Compound, Case, Theory, Remark, Result
abstraction GeCl4(g) + H(g) → GeCl3(g) + HCl(g), -, ωB97M-V//ωB97X-D3(BJ), this method missed its lab check on activation energies, "ΔH‡ (298 K, doublet path, vs. separated reactants) 43.8 kJ/mol"
gas-phase reaction SeH(hmds) → Se + SiMe3(NHSiMe3), hmds: bis(trimethylsilyl)amido, PBE0-D3(BJ), not checked against measurements; the products need a change of spin, single-step enthalpy barrier at 298 K 135.7 kJ/mol; one-step entropy change on activation at 298 K and 1 bar -4 J/(mol K)